Ba₄PtO₆ (R-3c), neutral Ba interstitial, 44-atom host supercell
functional: hybrid DFT (HSE06)
maximum host-atom displacement: 0.792 angstrom

Al₂B₅N₇ (Cm), Cd substituting for Al, 1 of 6 replaced
functional: DFT (r2SCAN)
total spin moment m_s of the cell: 1 μB
maximum spin magnetic moment on a single atom: 0.164 μB